At the HSE06+D3 level, YAgS2 [R3m] (remark: without LO-TO splitting) shows a highest Γ-point phonon frequency of 352 cm^-1.